CoNi4Al5 (P4/m, tetragonal), (110) face, d_slab = 13.7 Å
functional: GGA-PBE
average DOS within approximately ±0.2 eV of the Fermi level: 0.552 states/eV per atom
spin polarization ratio near the Fermi energy: 3.04 %
largest local magnetic moment (spin contribution): 0.241 μ_B

Li3In (Fm-3m), (110) surface, 4.7 Å film
functional: WC
remark: doubtful
average DOS within approximately ±0.2 eV of the Fermi level: 0.447 states/eV per atom

Fe2Co2PtNi (Amm2, orthorhombic)
functional: GGA-PBEsol
average DOS within approximately ±0.2 eV of the Fermi level: 0.893 states/eV per atom
spin polarization ratio near the Fermi energy: -51.02 %
largest local magnetic moment (spin contribution): 2.718 μ_B

MoSi (P2_13, cubic)
functional: GGA-PBEsol
average DOS within approximately ±0.2 eV of the Fermi level: 0.678 states/eV per atom

NiCuSb2 (P-3m1)
functional: GGA-PBEsol
average DOS within approximately ±0.2 eV of the Fermi level: 0.385 states/eV per atom
average Fermi velocity: 7.337 10⁵ m/s

WMo (Imma, orthorhombic), (001) face, d_slab = 13.5 Å
functional: r²SCAN
remark: doubtful
average DOS within approximately ±0.2 eV of the Fermi level: 0.608 states/eV per atom

NiS (Fm-3m, cubic), (001) face, d_slab = 9.3 Å
functional: GGA-PBEsol
average DOS within approximately ±0.2 eV of the Fermi level: 0.882 states/eV per atom

Zr3RuW2Si3 (Amm2, orthorhombic), (010) face, d_slab = 6.1 Å
functional: GGA-PBE
average DOS within approximately ±0.2 eV of the Fermi level: 0.876 states/eV per atom

HgGeSb2 (R3m, rhombohedral)
functional: GGA-PBEsol
average DOS within approximately ±0.2 eV of the Fermi level: 0.321 states/eV per atom
average Fermi velocity: 4.969 10⁵ m/s

PtCu3 (Pmmm, orthorhombic), (110) face, d_slab = 8.7 Å
functional: GGA-PBE
remark: doubtful
average DOS within approximately ±0.2 eV of the Fermi level: 0.461 states/eV per atom

FeCo2Zn (P4/mmm, tetragonal)
functional: GGA-PBE
average DOS within approximately ±0.2 eV of the Fermi level: 0.772 states/eV per atom
average Fermi velocity: 2.687 10⁵ m/s
spin polarization ratio near the Fermi energy: -44.48 %
polycrystalline shear modulus in the Voigt-Reuss-Hill approximation: 71.24 GPa
Young's modulus (Voigt–Reuss–Hill average): 186.5 GPa
elastic constant C11: 221.5 GPa

Ca2N (R-3m, rhombohedral), (11-20) face, d_slab = 9.0 Å
functional: GGA-PBE
average DOS within approximately ±0.2 eV of the Fermi level: 0.360 states/eV per atom

Au, (311)-oriented slab, roughly 12 angstroms thick
functional: GGA-PBE
average DOS within approximately ±0.2 eV of the Fermi level: 0.303 states/eV per atom

W3ReS6Se2 (Cm, monoclinic), 2D sheet, 1-layer
functional: PBE+D3(BJ)
average DOS within approximately ±0.2 eV of the Fermi level: 0.388 states/eV per atom

1T-Nb2CS2
functional: r²SCAN
average DOS within approximately ±0.2 eV of the Fermi level: 0.258 states/eV per atom

BaFe2S3 (Cmcm, orthorhombic), (110) face, d_slab = 13.2 Å
functional: DFT-LDA
remark: doubtful
average DOS within approximately ±0.2 eV of the Fermi level: 0.671 states/eV per atom

Cr3Te2Se (P-6m2, hexagonal), (11-20) face, d_slab = 3.8 Å
functional: GGA-PBEsol
average DOS within approximately ±0.2 eV of the Fermi level: 0.499 states/eV per atom
spin polarization ratio near the Fermi energy: 49.54 %
largest local magnetic moment (spin contribution): 3.771 μ_B

FePd (P6_3/mmc, hexagonal), (10-10) face, d_slab = 4.6 Å
functional: GGA-PBE
average DOS within approximately ±0.2 eV of the Fermi level: 0.824 states/eV per atom
spin polarization ratio near the Fermi energy: -60.78 %
largest local magnetic moment (spin contribution): 3.066 μ_B

PtSn4 (Ccce, orthorhombic)
functional: GGA-PBE
average DOS within approximately ±0.2 eV of the Fermi level: 0.314 states/eV per atom

β-tin-type InSb (I-4m2, tetragonal)
functional: GGA-PBEsol
average DOS within approximately ±0.2 eV of the Fermi level: 0.406 states/eV per atom
average Fermi velocity: 12.09 10⁵ m/s

NiAl (R-3m, rhombohedral), (10-10) face, d_slab = 3.9 Å
functional: GGA-PBEsol
average DOS within approximately ±0.2 eV of the Fermi level: 0.699 states/eV per atom

Ca, (110)-oriented slab, approximately 14 Å thick, with Sr on the outermost Ca sites
functional: PBE+D3
average DOS within approximately ±0.2 eV of the Fermi level: 1.346 states/eV per atom

CsTaTe3 (P63/mmc), (10-10) surface, 6.9 Å film
functional: WC
average DOS within approximately ±0.2 eV of the Fermi level: 0.393 states/eV per atom

CoAuGeSi (Pmn21), (100) surface, 5.4 Å film
functional: GGA-PBEsol
average DOS within approximately ±0.2 eV of the Fermi level: 0.643 states/eV per atom

Ag2GeO3 (Pmmn, orthorhombic), (100) face, d_slab = 4.6 Å
functional: r²SCAN
average DOS within approximately ±0.2 eV of the Fermi level: 0.223 states/eV per atom

HfTaS2Te2 (P2/m, monoclinic)
functional: r²SCAN+rVV10
average DOS within approximately ±0.2 eV of the Fermi level: 0.442 states/eV per atom

WMoSi4 (Cmmm, orthorhombic), (010) face, d_slab = 15.8 Å
functional: GGA-PBE
average DOS within approximately ±0.2 eV of the Fermi level: 0.321 states/eV per atom

VN (P6_3/mmc, hexagonal), (10-10) face, d_slab = 9.5 Å
functional: GGA-PBE
average DOS within approximately ±0.2 eV of the Fermi level: 0.624 states/eV per atom

W3Mo2 (C2/m, monoclinic), (001) face, d_slab = 10.0 Å
functional: PW91
average DOS within approximately ±0.2 eV of the Fermi level: 0.711 states/eV per atom

BaSi2, (11-20)-oriented slab, roughly 10 angstroms thick
functional: rev-vdW-DF2
average DOS within approximately ±0.2 eV of the Fermi level: 0.310 states/eV per atom

hexagonal NiTe, (10-10) face, d_slab = 10.3 Å
functional: GGA-PBEsol
average DOS within approximately ±0.2 eV of the Fermi level: 0.604 states/eV per atom

LuRu2Si2 (I4/mmm), (100) surface, 8.3 Å film
functional: GGA-PBEsol
average DOS within approximately ±0.2 eV of the Fermi level: 0.700 states/eV per atom